## a-InGaO (In:Ga = 2:1), Ga atom (bonded to 4 O and 1 H; to 5 O without the defect; 1.79 Å from the defect) at an O vacancy holding one H (charge +1; as H on metal; the missing O was bonded to 1 In and 2 Ga; nearest metals Ga at 1.8 Å, Ga at 2.0 Å, In at 2.6 Å, In at 3.3 Å and In at 3.3 Å)
LAK on r2SCAN geometries results
remark: such values missed their lab check; a learned potential made the glass
⁷¹Ga QCC (C_Q): 25.9 MHz

## 4H-SiC [P63mc], Mg on Si's site next to interstitial C, on the quasi-cubic site of Si, net spin 0 μB at charge +2 and 1 μB at charge +1, in a metastable form at charge +1
DD-r2SCAN results
remark: the same atoms are lower as another defect; such values missed their lab check
reorganisation energy λ for q = +2, starting at the q = +1 equilibrium geometry: 0.56 eV
Huang-Rhys parameter for charge state +2, from the relaxed geometry of charge state +1: 10
effective phonon energy at charge +2, +2/+1 configuration coordinate: 49 meV
reorganisation energy λ for q = +1, starting at the q = +2 equilibrium geometry: 0.53 eV
Huang-Rhys parameter for charge state +1, from the relaxed geometry of charge state +2: 9.9
effective phonon energy at charge +1, +2/+1 configuration coordinate: 49 meV

## amorphous In-Zn oxide (In:Zn = 1:5), H atom (neighbours Zn at 1.63 Å (which has 3 O), Zn at 1.64 Å (3 O); nearest O at 2.41 and 2.53 Å) at interstitial H (charge -1; as H on metal; nearest metals Zn at 1.6 Å, Zn at 1.6 Å, Zn at 2.6 Å, Zn at 2.7 Å and Zn at 2.9 Å)
HSE06 on r2SCAN geometries results
remark: such values missed their lab check, which had only other elements; a learned potential made the glass; the structure isn't a minimum in HSE06; usually not the lowest form at this charge; includes a lasting rearrangement of the glass
C_Q(²H): 0.063 MHz
electric field gradient asymmetry parameter: 0.62

## underdense amorphous InGaZnO4 of density 4.75 g/cm³, nearest metal to an H on metal at an O vacancy holding two H (charge 0)
HSE06 on r2SCAN geometries results
remark: such values missed their lab check; a learned potential made the glass; some sites include a lasting rearrangement of the glass
mean absolute ⁶⁷Zn NQCC (C_Q) across 6 sites where that atom is Zn: 21.0 MHz
smallest absolute ⁶⁷Zn quadrupole coupling constant C_Q among 6 sites occupied by Zn: 8.8 MHz
maximum absolute nuclear quadrupole coupling constant C_Q of zinc-67 among 6 sites where that atom is zinc: 31.3 MHz
variability (1 SD) in the magnitude of the ⁶⁷Zn QCC (C_Q) across 6 Zn-occupied sites: 8.2 MHz
arithmetic mean of the unsigned ⁷¹Ga quadrupole couplings C_Q (eQV_zz/h) at 8 such gallium sites: 20.1 MHz
minimum absolute ⁷¹Ga quadrupolar coupling constant C_Q among 8 sites where that atom is Ga: 5.4 MHz

## GaAs, Ta interstitial (Ta_i), total magnetic moment 2 μB for q = +1 and 1 μB for q = 0
DFT-HSE06 results
mass-weighted atomic displacement between the relaxed +1 and 0 charge states: 3.61 amu^½ Å
ΔR_max between charge states +1 and 0: 0.15 angstrom

## a-InZnO (In:Zn = 5:1), O atom (neighbours In at 2.10 Å (which has 5 O), In at 2.13 Å (6 O), Zn at 2.14 Å (5 O), In at 2.18 Å (5 O)), defect-free quenched configuration #7, spectral broadening 1 eV, measured ZnO peak used as the energy calibration standard
r2SCAN with a full core hole results
remark: not checked against measurements; a learned potential made the glass
O K-edge XANES peak height (absolute cross section, peak 1 of 4): 0.94 Mb
X-ray absorption cross-section σ at the 2nd of 4 O K-edge peaks: 0.83 Mb
O K-edge XANES peak cross-section (peak 3 of 4): 0.73 Mb
σ_abs at the 4th of 4 O K-edge maxima: 0.46 Mb

## bare m-HfO2(001) surface, C atom (bonded to 3 F and C; C-F 1.31 to 1.43 Å, C-C 1.54 Å) of intact adsorbed hexafluoroacetylacetone (enol), adsorbed at a surface density of 0.95 × 10¹⁴ per cm²
r2SCAN on r2SCAN+rVV10 geometries results
remark: the surface is metastable, as it has a lower form; at best metastable, as a reacted form is lower; a bond of the surface opens
Bader charge on C in the ground state: 1.79 e

## amorphous indium magnesium oxide (In:Mg = 5:1 in atomic ratio) with interstitial hydrogen, independent structural model 6 with 145 atoms
HSE06 (relaxed in HSE06) results
remark: a learned potential made the glass; the activation energy is too high, to judge by measurements on In-Ga-Zn oxides
percolation barrier for migration, referenced to the deepest site, charge +1: 1.54 eV